{"compound": "3C-silicon carbide", "space_group": "#216", "system": "Pt-for-Si substitution, 3C polytype, charge -1, spin 3/2, about Td symmetry, nucleus: C with 4 Si at 1.88 to 1.89 Å, 3.62 Å from the atom with the most spin, mean of 12 alike", "method": "r2SCAN on HSE06 geometries", "remark": "in a test radical the isotropic part was over 25% off the all-electron value", "isotropic ¹³C hyperfine coupling constant [MHz]": 1.40, "¹³C anisotropic hyperfine parameter b (A∥ = a + 2b) [MHz]": 0.18}